First-principles data

Calculations on Fe6NiGaN2 (space group Fm-3m, No. 225) with r²SCAN yield an a of 7.563 Å.
Calculations on MgCu2SnSe4 (space group P-42m, No. 111) with r²SCAN yield an a of 5.796 Å and a c-axis lattice parameter of 5.714 Å.
With r²SCAN, we obtain for PtNi2Si4 (space group R-3m) an a of 3.667 Å, a c-axis lattice parameter of 24.44 Å, a volumetric mass density of 7.436 g/cm³, an average nearest-neighbor distance of 2.339 Å and a separation of the closest pair of atoms of 2.274 Å.
Calculations on a Mg-on-Mn substitution in MnCu2In (space group Fm-3m, No. 225) (1/8 substitution) with r²SCAN yield an a of 6.191 Å, an average nearest-neighbor distance at the 8-coordinate dopant site of 2.726 Å and a volume change per atom of 1.130 %.
Calculations on an Al-on-Zn substitution in Cd3ZnS3Se (space group Amm2, No. 38) (1/4 substitution) with r²SCAN yield an a of 4.117 Å, a unit cell dimension b of 8.256 Å, a c-axis lattice parameter of 11.72 Å, an average nearest-neighbor distance at the 4-coordinate dopant site of 2.326 Å and a volume change per atom of 1.104 %.
Calculations on a Tl-on-In substitution (site 2 of 4) in RhIn5 (space group Pmma, No. 51) (1/20 substitution) with r²SCAN yield an a of 8.908 Å, a unit cell dimension b of 4.167 Å, a c-axis lattice parameter of 7.372 Å, a ⟨d_NN⟩ at the dopant site of 2.839 Å and a volume change per atom of 0.533 %.
Calculations on TaRh6Pt5 (space group Cmmm, No. 65) with r²SCAN yield an a of 3.894 Å, a unit cell dimension b of 11.64 Å, a c-axis lattice parameter of 7.737 Å, a volumetric mass density of 16.79 g/cm³, an average nearest-neighbor distance of 2.702 Å and a separation of the closest pair of atoms of 2.672 Å.
Calculations on Fe substituting for Si in In2Si2O7 (space group C2/m) (1 in 8) with HSE yield an a of 6.520 Å, a unit cell dimension b of 8.733 Å, a c-axis lattice parameter of 4.788 Å, an average nearest-neighbor distance at the 4-coordinate dopant site of 1.793 Å and a volume change per atom of 1.101 %.
With r²SCAN, we obtain for an As-on-Te substitution (site 1 of 3) in CuHg2AlTe4 (space group Pmn2_1, No. 31) (6.25% As substitution) an a of 8.757 Å, a unit cell dimension b of 7.681 Å, a c-axis lattice parameter of 7.294 Å, an average nearest-neighbor distance at the 4-coordinate dopant site of 2.479 Å and a volume change per atom of -1.646 %.
Calculations on SrBiNO5 (space group P1, No. 1) with HSE yield an a of 5.693 Å, a unit cell dimension b of 14.69 Å and a c-axis lattice parameter of 5.832 Å.
With r²SCAN, we obtain for W substituting for Pd in MoSi2-type Ti2Pd (space group I4/mmm) (1 in 9) an a of 3.106 Å, a c-axis lattice parameter of 9.904 Å, an average nearest-neighbor distance at the 8-coordinate dopant site of 2.706 Å and a volume change per atom of -0.044 %.
With r²SCAN, we obtain for Hg2Zn3S4Se (space group Cm, No. 8) an a of 13.24 Å, a unit cell dimension b of 3.969 Å and a c-axis lattice parameter of 9.821 Å.
With GGA-PBEsol, we obtain for a Mn-on-Cr substitution in CrWN2 (space group Cm, No. 8) (1/8 substitution) an a of 4.921 Å, a unit cell dimension b of 2.873 Å, a c-axis lattice parameter of 5.518 Å, an average nearest-neighbor distance at the 6-coordinate dopant site of 2.132 Å and a volume change per atom of 0.337 %.
With r²SCAN, we obtain for Ga substituting for Ge (next to 1 Ge and 3 Sn) in Sn2Ge3C (space group Cm) (1 in 18) an a of 13.14 Å, a unit cell dimension b of 3.904 Å, a c-axis lattice parameter of 5.687 Å, an average nearest-neighbor distance at the 4-coordinate dopant site of 2.557 Å and a volume change per atom of -0.168 %.
With r²SCAN, we obtain for a W-on-Ti substitution in ramsdellite titania (space group Pnma, No. 62) (1/8 substitution) an a of 9.496 Å, a unit cell dimension b of 2.969 Å, a c-axis lattice parameter of 4.895 Å, an average nearest-neighbor distance at the 6-coordinate dopant site of 1.980 Å and a volume change per atom of 1.486 %.
With r²SCAN, we obtain for a S-on-Cl substitution (site 1 of 2) in Na2PbMnCl6 (space group R3, No. 146) (1/24 substitution) an a of 6.928 Å, a c-axis lattice parameter of 18.61 Å, an average nearest-neighbor distance at the 4-coordinate dopant site of 2.687 Å and a volume change per atom of -0.565 %.
With HSE, we obtain for an Au-on-In substitution in corundum-type indium sesquioxide (6.25% Au substitution) an a of 5.496 Å, a c-axis lattice parameter of 14.57 Å, an average nearest-neighbor distance at the 6-coordinate dopant site of 2.209 Å and a volume change per atom of 0.180 %.
With GGA-PBEsol, we obtain for a Pb-on-Pt substitution in FeCoPtNi5 (space group P4/mmm, No. 123) (1/4 substitution) an a of 3.570 Å, a c-axis lattice parameter of 7.118 Å, an average nearest-neighbor distance at the 12-coordinate dopant site of 2.616 Å and a volume change per atom of 1.534 %.
Calculations on a Cs-on-Ba substitution in tetragonal barium tungsten oxide (1/4 substitution) with r²SCAN yield an a of 5.739 Å, a c-axis lattice parameter of 12.78 Å, an average nearest-neighbor distance at the 8-coordinate dopant site of 2.954 Å and a volume change per atom of 4.186 %.
With HSE, we obtain for BaGaAlTe4 (space group P4/nbm) an a of 8.591 Å, a c-axis lattice parameter of 6.740 Å, a volumetric mass density of 4.970 g/cm³, an average nearest-neighbor distance of 2.774 Å and a separation of the closest pair of atoms of 2.630 Å.
Calculations on Cr2Ni13 (space group P-1) with r²SCAN yield an a of 4.260 Å, a unit cell dimension b of 6.011 Å and a c-axis lattice parameter of 6.483 Å.
With rVV10, we obtain for an I-on-Te substitution (site 2 of 3) in Ti2Pt2Se5Te3 (space group P3m1, No. 156) (1/9 substitution) an a of 3.830 Å, a c-axis lattice parameter of 23.33 Å, an average nearest-neighbor distance at the 3-coordinate dopant site of 2.819 Å and a volume change per atom of 1.118 %.
Calculations on a Cl-on-S substitution (10-fold site) in Sr2Bi2O2S3 (space group C2/m, No. 12) (1/9 substitution) with r²SCAN yield an a of 13.11 Å, a unit cell dimension b of 4.031 Å, a c-axis lattice parameter of 9.465 Å, an average nearest-neighbor distance at the 10-coordinate dopant site of 3.275 Å and a volume change per atom of 1.390 %.
With HSE, we obtain for ScAg3As2O8 (space group C2/m) an a of 9.105 Å, a unit cell dimension b of 5.784 Å, a c-axis lattice parameter of 7.253 Å, a volumetric mass density of 5.635 g/cm³, an average nearest-neighbor distance of 1.842 Å and a β angle of the conventional unit cell of 94.15 degrees.
With r²SCAN, we obtain for Al substituting for Hg in HgWO4 (space group C2/c) (1 in 4) an a of 11.41 Å, a unit cell dimension b of 5.962 Å, a c-axis lattice parameter of 5.088 Å, an average nearest-neighbor distance at the 2-coordinate dopant site of 1.843 Å and a volume change per atom of -5.541 %.
With r²SCAN, we obtain for a Sn-on-Zr substitution in Pb3Zr2TiO9 (space group Cm, No. 8) (1/6 substitution) an a of 5.753 Å, a unit cell dimension b of 17.25 Å, a c-axis lattice parameter of 4.210 Å, an average nearest-neighbor distance at the 6-coordinate dopant site of 2.071 Å and a volume change per atom of -0.761 %.
With r²SCAN, we obtain for a P-on-Ge substitution in ordered Ge0.125Si0.875 (space group C2/m, No. 12) (1/6 substitution) (remark: doubtful: the k-mesh, or the interpolation on it, may be too coarse) an a of 6.667 Å, a unit cell dimension b of 3.859 Å and a c-axis lattice parameter of 25.34 Å.
With r²SCAN, we obtain for Sc2SbBi (space group P6_3/mmc, No. 194) an a of 4.210 Å and a c-axis lattice parameter of 13.82 Å.
With r²SCAN, we obtain for HfZr2N2O3 (space group Cm) an a of 10.60 Å, a unit cell dimension b of 4.037 Å and a c-axis lattice parameter of 10.59 Å.
Calculations on a Zn-on-In substitution in SrAu2In (space group R-3m, No. 166) (1/8 substitution) with r²SCAN yield an a of 4.731 Å, a c-axis lattice parameter of 15.57 Å, an average nearest-neighbor distance at the 6-coordinate dopant site of 2.712 Å and a volume change per atom of -0.863 %.
With r²SCAN, we obtain for Sr3Ag9In2 (space group C2/m, No. 12) an a of 14.97 Å, a unit cell dimension b of 9.695 Å and a c-axis lattice parameter of 4.768 Å.
Calculations on a Ca-on-Mg substitution (site 2 of 2) in ordered Mg0.75Cd0.25O (space group Pmn2_1, No. 31) (1/12 substitution) with r²SCAN yield an a of 6.784 Å, a unit cell dimension b of 5.848 Å, a c-axis lattice parameter of 5.286 Å, an average nearest-neighbor distance at the 4-coordinate dopant site of 2.213 Å and a volume change per atom of 2.374 %.